DFT results

We ran GGA-PBE on Bi2Te3-type In₂Te₃ and found that its unit-cell parameter a is 4.330 angstrom, its lattice parameter c is 29.17 angstrom, its density is 6.443 g/cc, its nearest-neighbor distance averaged over all atoms is 2.970 angstrom and its shortest interatomic distance is 2.918 angstrom. Experimentally, it has a = 4.27, c = 29.65 Å (tetradymite type, high-pressure phase). Experimentally, In2Te3 (α, sphalerite, F-43m) has a density of 5.79 g/cm³.